Compound  Symmetry  Case  Method  Fraction of the ballistic conductance carried by surface states (more than 75% of their weight within 5 Å of the surface) [%]
gold  No. 225  freestanding 5-nm-thick (111)-oriented thin film, decomposed using atomic-sphere projections, conduction along [10-1] at 300 K, film of 21 atomic planes  DFT-r2SCAN  0.0